Calculated properties

F in P63/m, at 2 GPa
functional: PBEsol+D3(BJ)
calculated band gap: 3.04 eV

WSCl₄ in P1̄, #2
functional: HISS
calculated band gap: 3.24 eV